{"compound": "Ru6ZnGaSn4", "space_group": "P6/mmm, no. 191", "method": "BLYP+SOC", "magnetic moment per atom [μB per atom]": 0.19}
{"compound": "ZrVI6", "space_group": "P-31m", "method": "HSE06+D3(BJ)", "remark": "not the ground state", "magnetic moment per atom [μB per atom]": 0.37}
{"compound": "MnPd3", "space_group": "Pm-3m, no. 221", "system": "on the lattice of MnNi3", "method": "WC", "magnetic moment per atom [μB per atom]": 0.94}
{"compound": "WCuNi2", "space_group": "I-4m2, no. 119", "system": "on the lattice of WPtNi2", "method": "HSE06", "magnetic moment per atom [μB per atom]": 0.12}
{"compound": "Ni7Al", "space_group": "I4/mmm", "system": "-1.5% biaxial strain in the (100) plane", "method": "PBEsol", "magnetic moment per atom [μB per atom]": 0.31}
{"compound": "Y3Fe2Zn", "space_group": "P4/mmm, no. 123", "method": "PBEsol", "remark": "doubtful: it relaxed to a cell whose proportions differ from the given one's by over 8%", "magnetic moment per atom [μB per atom]": 0.41}
{"compound": "V4SiSe8", "space_group": "F-43m, no. 216", "method": "LDA", "magnetic moment per atom [μB per atom]": 0.13}
{"compound": "LiFeF4", "space_group": "Cmmm, no. 65", "method": "WC", "magnetic moment per atom [μB per atom]": 0.00}